Q: What does r²SCAN give for the (001) facet of La2CoSb4 (lanthanum cobalt antimonide) (space group P-4m2)?
A: The r2SCAN E_ads(NH3, molecular) is -0.66 eV.

Task: estimate the r2SCAN with independent particles and r2SCANh's gap, where absorption reaches 1 per μm result for Mg7Zn16GeS24 (space group Pm) (gap: own, wavelength: 589, thickness: 500) (remark: by direct transitions alone, 0.47 eV above the indirect gap).
Answer: photon energy at α = 1 × 10⁴ cm⁻¹ 3.06 eV

Q: What does G0W0@r2SCAN, with the vacuum from r2SCAN give for a K2NiF4-type Ba2SnO4(001) slab?
A: The G0W0 ionization potential is 5.17 eV and the EA (G0W0) is 0.36 eV.

Task: estimate the r²SCAN result for the (001) facet of CaBe2N2 (calcium beryllium nitride) (space group I4/mcm) (same orientation, cut at a different position) (remark: may be polar).
Answer: E_surf 2.1 J m-2

Q: What does HSE06 give for Na2Sn(C2O4)2 (space group C2/c)?
A: The theoretical electronic band gap is 4.1 eV.

Q: What does r²SCAN give for InAl2N3 (indium aluminum nitride) (space group Cmc21)?
A: The shear modulus G is 104 GPa and the Young modulus is 262 GPa.

Task: estimate the r²SCAN result for SrCu2Si2 (strontium copper silicide) (space group I4/mmm).
Answer: theoretical density 5.22 g/cm3, energy relative to the most stable decomposition products 16 meV/atom, cohesive energy (E_coh) 4.16 eV atom⁻¹ and density of states at the Fermi energy 0.31 per eV per atom

Task: estimate the r²SCAN result for the (20-1) facet of V5Se8 (vanadium selenide) (space group C2/m).
Answer: r2SCAN E_ads(N2, molecular) -0.91 eV

Q: What does revTPSS give for Sc3C4 (scandium carbide) (space group P4/mnc)?
A: The atomic volume is 12 Å^3/atom.

Q: What does the study of adsorption in HSE06 (starting from r2SCAN's structures) give for the (100) surface of Pr2NbO4(AsO4) (space group I-4m2)?
A: The HSE06 adsorption energy of OH is 2.27 eV.

Q: What does r²SCAN give for a Be15Sn16BP32(111) slab (space group P-4)?
A: The E_surf is 0.9 J m-2.

Task: estimate the r²SCAN result for scheelite SrWO4 (space group I41/a).
Answer: hole polaron level above the VBM 1.78 eV and self-trapping energy EST of a hole 0.54 eV

Task: estimate the PBEsol result for Sc3SnC (space group Pm-3m).
Answer: atomic volume 18 Å^3/atom

Task: estimate the r²SCAN result for the (10-1) facet of Mg5CdO6 (magnesium cadmium oxide) (space group C2/m).
Answer: electron affinity Eea calculated with a semilocal XC functional 1.22 eV and IE (semilocal DFT) 4.92 eV

Task: estimate the HSE06 result for LiAsO3 (space group R3c).
Answer: theoretical minimum direct band gap 3.63 eV, theoretical band gap in the presence of spin-orbit coupling 3.53 eV, theoretical density 5.13 g/cm3 and energy relative to the most stable decomposition products 161 meV/atom
Experiment gives LiAsO3 (C2/c) a density of 3.66 g/cm³ (single crystal, pycnometry).

Q: What does r2SCAN+U give for the (110) facet of FeTiTaO6 (iron titanium tantalum oxide) (space group P42nm)?
A: The ΔE_ads(CO) at a metal/metalloid cation site is -0.62 eV.